VNi12Sb3 in P4/mmm was studied in MACE-MPA-0 (machine-learned potential), where its stiffness matrix element C44 equals 77.52 GPa and its Hill-averaged Poisson ratio equals 0.313.

Within r2SCAN, Co<sub>Zn</sub> (5-fold site) in Ag1 Au4 Sr2 Zn3 in C222, orthorhombic (substitution level 1/9) is found to have an a of 6.425 Å, a lattice constant b of 6.512 Å, a unit-cell edge length c of 10.37 Å, a mean distance between the dopant and its 5 nearest neighbours of 2.569 Å and a relative change in volume per atom of -0.551 %.

Cd4 Hg2 S1 Se1 Te4 in C222, orthorhombic was studied in Stillinger-Weber (force field), where its Hill shear modulus equals 21.11 GPa, its isotropic Young's modulus in the Voigt–Reuss–Hill (VRH) scheme equals 55.02 GPa, its highest zone-center phonon frequency of the computed cell equals 337.8 cm⁻¹, its ΔE<sub>mix</sub> vs. I-4m2 Cd<sub>2</sub>HgSTe<sub>2</sub> and I-4m2 Cd<sub>2</sub>HgSeTe<sub>2</sub> equals -0.506 meV atom⁻¹, its Hill-averaged Poisson ratio equals 0.303 and its longitudinal sound velocity v<sub>l</sub> (polycrystalline) equals 3.381 km s⁻¹.

Within HSE06, C4 Cr1 Hf4 Ti1 in C2/m, monoclinic is found to have an electronic DOS in a window of about ±0.4 eV centered on the Fermi energy of 0.383 states/eV per atom.

Within SevenNet-0 (machine-learned potential), B<sub>Ge</sub> (site 1 of 6) in Ge11 Sn1 in P-4m2, tetragonal (substitution level 1/44) is found to have a substitution energy E<sub>sub</sub> of 1.11 eV.

Within HSE06, Ag3 Cl4 Li1 in I-42m, tetragonal is found to have a formation energy from the elements of -0.94 eV atom⁻¹.

Within SG4, Ga substituting for Zn (next to 6 Ag and 2 Au) in AuAg5Zn6 in Cmmm (1 in 18) is found to have an electronic DOS in a window of about ±0.4 eV centered on the Fermi energy of 0.241 states/eV per atom.

Within PET-OMAD-S (machine-learned potential), Al2 Ge1 La8 in C2/m, monoclinic is found to have a cell volume per atom of 29.0 Å^3/atom.

Within LDA, neutral Cu<sub>Co</sub> in Al1 Co1 Cu1 in P2<sub>1</sub>/m, monoclinic (supercell of 24 atoms) is found to have an electronic DOS in a window of about ±0.4 eV centered on the Fermi energy of 0.804 states/eV per atom, a spin polarization near the Fermi level of -50.19 %, a net magnetic moment of the simulation cell (spin only) of 8.44 Bohr magnetons and a largest on-site spin moment of 1.285 Bohr magnetons.

Within evGW0@PBEsol, neutral Se<sub>S</sub> in Pb1 S2 Se1 Sn2 in P2<sub>1</sub>, monoclinic (supercell of 24 atoms) (remark: doubtful) is found to have a calculated largest energy gap near the Fermi level of 0.338 eV and a calculated energy separation between the highest filled and lowest empty states of 0.338 eV.

Within r2SCAN, a neutral N-on-C antisite in Ti6CN in P-31c (48-atom cell) (remark: doubtful: the average over energy may be far from the value at the Fermi level itself, and can even change the other way) is found to have an electronic DOS in a window of about ±0.4 eV centered on the Fermi energy of 0.816 states/eV per atom.

Within rVV10, BaBi2O4 in R-3m is found to have a cell volume per atom of 20.9 Å^3/atom.

Neutral Vac<sub>Nb</sub> in In1 Nb4 Se4 Te4 in F-43m, cubic (supercell of 52 atoms) was studied in WC (remark: doubtful: the cells may differ in a second way, such as a distortion that only some of them made, so their differences needn't come from the stated change), where its electronic DOS in a window of about ±0.4 eV centered on the Fermi energy equals 0.530 states/eV per atom.

Within PBEsol, the (110) surface of SrGaBi in Pnma (8.4 Å film) is found to have an E<sub>surf</sub> of 0.54 J m-2.

A neutral Ti-on-Hf antisite (site 3 of 5) in Hf5Ti3C8 in P1 (48-atom cell, from the pure elements) was studied in OFR2 (remark: doubtful: it includes the strain energy of another functional's geometry), where its E<sub>form</sub> equals 0.43 eV.

Cu1 Ga3 Sc2(11-20) in P3m1, trigonal (8.4 Å thick film) was studied in r2SCAN, where its mean nearest-neighbour distance equals 2.583 Å, its slab thickness d between the centres of the outermost atoms equals 6.834 Å and its shortest interatomic distance equals 2.443 Å.

Within LDA, Sc6 Se5 Si1(010) in C2/m, monoclinic (5.7 Å thick film) (remark: doubtful: it includes the strain energy of another functional's geometry) is found to have an E<sub>surf</sub> of 1.09 J m-2.

Within r2SCAN, a neutral Cl vacancy in Cs2LiTlCl6 in Fm-3m (30-atom cell, from the pure elements) is found to have an E<sub>form</sub> of 1.74 eV.

Bi2 La1 Y1(11-20) in R-3m, rhombohedral (11.3 Å thick film) was studied in r²SCAN+SOC, where its E<sub>surf</sub> equals 0.99 J m-2.

S<sub>O</sub> (site 2 of 2) in wurtzite-derived beta-CuGaO<sub>2</sub> (substitution level 1/16) was studied in r²SCAN+rVV10 (remark: doubtful: it includes the strain energy of another functional's geometry), where its substitution energy E<sub>sub</sub> equals 1.72 eV.

Within GAM, Cu1 Ge2 P3(010) in Cc, monoclinic (17.0 Å thick film) (remark: doubtful) is found to have an electron work function of 4.70 eV.

Within PBEsol, Au1 In2 Ni1 Pd1 in P3m1, trigonal is found to have a lowest optical phonon frequency at Γ (imaginary shown as negative) of 79.65 cm⁻¹.

Within HSE06, Ca1 Ge3 O9 Sn1 in C2, monoclinic is found to have a calculated E<sub>gap</sub> of 4.97 eV.

Neutral Vac<sub>Sc</sub> in C1 Sc3 Si1 in Pm-3m, cubic (supercell of 40 atoms) was studied in HISS, where its electronic DOS in a window of about ±0.4 eV centered on the Fermi energy equals 0.296 states/eV per atom.

Within HSE06+D3(BJ), As2 S5 in C2/c, monoclinic is found to have a calculated largest energy gap near the Fermi level of 2.173 eV and a calculated energy separation between the highest filled and lowest empty states of 2.173 eV. Experiment gives As2 S5 (amorphous) an optical gap of 2.2 eV (optical absorption edge).

Al1 Mn1 Pt1 Rh1(110) in F-43m, cubic (6.4 Å thick film) was studied in PBEsol, where its mean nearest-neighbour distance equals 2.564 Å, its slab thickness d between the centres of the outermost atoms equals 4.548 Å and its shortest interatomic distance equals 2.497 Å.

Cu<sub>Au</sub> in Au1 Pd1 in R-3m, rhombohedral (substitution level 1/16) was studied in PBEsol, where its electronic DOS in a window of about ±0.4 eV centered on the Fermi energy equals 0.766 states/eV per atom.

S<sub>Se</sub> (3-fold site) in a sheet of As2 Se3 (substitution level 1/27) was studied in r2SCAN, where its valence band maximum below the vacuum level equals 5.48 eV.

Within r²SCAN+SOC, neutral Hf<sub>Rh</sub> in Hf1 Ir1 Rh1 Sc1 in F-43m, cubic (32 atoms per supercell, pure elements as reference) (remark: doubtful: it includes the strain energy of another functional's geometry) is found to have an E<sub>form</sub> of 3.14 eV.

Si<sub>Sn</sub> in alpha-SnO in P4/nmm, tetragonal (substitution level 1/16) was studied in mBEEF (remark: doubtful: it includes the strain energy of another functional's geometry), where its substitution energy E<sub>sub</sub> equals 0.33 eV.

Within PBEsol, Zn substituting for Pd in TiPdAu6 in C2/m (1 in 4) is found to have an electronic DOS in a window of about ±0.4 eV centered on the Fermi energy of 0.558 states/eV per atom.

Ca1 Ge1 Zn1(11-20) in P-6m2, hexagonal (6.3 Å thick film) was studied in MACE-MPA-0 (machine-learned potential), where its E<sub>surf</sub> equals 0.95 J m-2.